orthorhombic Al2InP3(100) surface (space group Cmc21, orthorhombic), 17.9-Å-thick slab
functional: DFT-r2SCAN
ionization energy: 5.89 eV

orthorhombic MoTi (space group Cmmm, orthorhombic)
functional: revPBE
volume: 16.3 Å³ per atom

wurtzite MgS(10-10) surface, 7.0-Å-thick slab
functional: DFT (LDA)
surface energy: 0.65 J/m²

TaTe2 (space group P63/mmc), sheet, 1 layer
functional: DFT-PBE
work function: 4.85 eV

monoclinic ordered YSc1.5In0.5N3 (space group Cm, monoclinic)
functional: DFT (LDA)
remark: doubtful: it includes the strain energy of another functional's geometry
formation energy: -1.85 eV per atom

orthorhombic ordered In0.5Ga0.5P0.75As0.25 (space group Pmm2, orthorhombic), neutral indium antisite on the arsenic site, 32-atom simulation cell
functional: DFT-PBEsol
mean outward shift of the defect site's first shell of neighbours: 0.076 Å
largest shift of a host atom: 0.342 Å

Zn2SiO4 (space group Pbam)
functional: MACE-MPA-0 (machine-learned potential)
shear modulus (Hill average): 60.28 GPa
Young's modulus (Hill average): 162.1 GPa
Poisson's ratio (Hill average): 0.345
longitudinal speed of sound in a polycrystal: 6.771 km/s
transverse speed of sound in a polycrystal: 3.297 km/s
elastic Debye temperature: 520.1 K
experimental value: Zn2SiO4 (willemite, R-3): Debye temperature 815 K (298 K, calorimetric, effective value from room-temperature heat capacity)

rhombohedral ordered PbS0.4Se0.4Te0.2(11-20) surface (space group R-3m, rhombohedral), 4.3-Å-thick slab
functional: HSE03
calculated smallest direct gap: 1.909 eV

orthorhombic ordered Zr0.25Hf0.75O2 (space group C222, orthorhombic)
functional: PBE+U
electron effective mass: 0.64 electron masses

Ga2Sc3AlB2N8 (space group C2)
functional: DFT-PBE
hole mass (harmonic mean over directions): 1.248 m_e

PbCdSe2 (space group R-3m), (11-20) surface, 6.2 Å film
functional: HSE06@PBE
ionization energy: 4.97 eV

tetragonal SnCuO2 (space group P4mm, tetragonal)
functional: PBE+D3(BJ)
lattice constant a: 3.858 Å
density: 5.909 g/cm³
mean distance to the nearest neighbour: 2.035 Å
mean spacing of the layers: 4.045 Å

Ba3TaTi2O9 (space group P4/mmm), neutral Ba vacancy (site 1 of 2), 30-atom cell, from the pure elements
functional: DFT-PBE
formation energy: 3.71 eV

tetragonal ordered Sr0.5Ca0.5Zr0.5Ti0.5O3 (space group I-4, tetragonal)
functional: DFT-PBE
formation energy: -3.21 eV per atom

Ga6Te3SeS2, 2D form
functional: DFT-HSE06
calculated widest gap near the Fermi level: 1.945 eV
calculated gap between filled and empty levels: 1.945 eV

monoclinic ordered Sr0.5Ca0.5Si2 (space group P2/c, monoclinic)
functional: DFT-r2SCAN
formation energy: -0.40 eV per atom

tetragonal AuHf2 (space group I4/mmm, tetragonal)
functional: DFT-r2SCAN
calculated band gap: 0.00 eV

monoclinic ordered Ge0.8Si0.2(100) surface (space group C2/m, monoclinic), H-terminated 5.7 Å slab
functional: HSE06@PBE
electron affinity: 2.98 eV

orthorhombic TiHfSrPbO6 (space group Pmm2, orthorhombic), oxygen-site fluorine (next to 2 Hf), 8.33% F doping
functional: DFT-PBEsol
remark: doubtful
lattice constant c: 4.179 Å
mean distance from the doped site to its 2 nearest neighbours: 2.186 Å

monoclinic ordered Ga0.8Al0.2As0.2P0.6Sb0.2 (space group Cm, monoclinic)
functional: SevenNet-l3i5 (machine-learned potential)
longitudinal speed of sound in a polycrystal: 5.072 km/s
transverse speed of sound in a polycrystal: 2.825 km/s
elastic Debye temperature: 329.7 K

hexagonal Pt2Si3 (space group P63/mmc, hexagonal), neutral native platinum interstitial, 30-atom supercell, Pt-rich conditions
functional: DFT-PBE
remark: doubtful: it includes the strain energy of another functional's geometry
formation energy: 1.47 eV

hexagonal BN (space group P-6m2, hexagonal), 2D form, 4-layer slab
functional: vdW-DF-cx
remark: doubtful
electron effective mass: 0.75 electron masses

cubic K3Sb (space group Fm-3m), (110) surface, 11.9 Å film
functional: DFT-PBEsol
calculated band gap: 0.40 eV
experimental value: K3Sb (cubic, Fm-3m): band gap 1.4 eV (p-type photocathode)

monoclinic ordered Mg0.8Zn0.2O(100) surface (space group C2/m, monoclinic), 17.2-Å-thick slab
functional: MACE-MPA-0+D3(BJ) (machine-learned potential)
surface energy: 3.16 J/m²